Calculated properties

According to LAK on r2SCAN geometries, a Zn atom (bonded to 5 O; 3.66 Å from the defect) at an O vacancy holding two H (charge 0; as two H on metals; the missing O was bonded to 2 In and 1 Zn; nearest metals Zn at 1.8 Å, In at 1.9 Å, In at 2.4 Å, In at 3.1 Å and Zn at 3.6 Å) in amorphous In-Zn mixed oxide with a molar In-to-Zn ratio of 1:2 (remark: such values missed their lab check; a learned potential made the glass) has a quadrupole coupling C_Q of ⁶⁷Zn of -29.1 MHz.